First-principles data

isolated neutral As–Te diatomic system, lowest-lying state found, measured from the free-atom dissociation limit by scalar-relativistic r2SCAN (remark: not checked against measurements) => interaction potential at an internuclear distance of 0.8 Å 511.0 eV, interaction potential at an internuclear distance of 0.9 Å 312.7 eV, interaction potential at an internuclear distance of 1 Å 195.8 eV, interaction potential at an internuclear distance of 1.1 Å 126.1 eV, interaction potential at an internuclear distance of 1.2 Å 82.83 eV, interaction potential at an internuclear distance of 1.3 Å 54.73 eV